MACE-MPA-0 (machine-learned potential) gives a (110) slab of L10 iron palladium (film 7.7 angstroms in thickness) a surface energy σ of 1.7 J/m^2.
r2SCAN meta-GGA gives a neutral Be vacancy in Be4TeO7 [F-43m] (48-atom cell) a calculated widest DOS gap near the Fermi level EF of 1.698 eV and a calculated HOMO-LUMO gap of 0.000 eV.
WC gives rock salt tantalum monocarbide a density of electronic states g(E) within roughly 0.2 eV on either side of the Fermi level of 0.313 states/eV per atom and an average Fermi velocity of 9.594 10⁵ m/s.
TPSS gives Hg substituting for B in cristobalite-type BPO4 [I-4] (1 in 8) a total spin magnetic moment of the cell of 1 Bohr magnetons and a largest local spin magnetic moment μ_spin of 0.188 Bohr magnetons.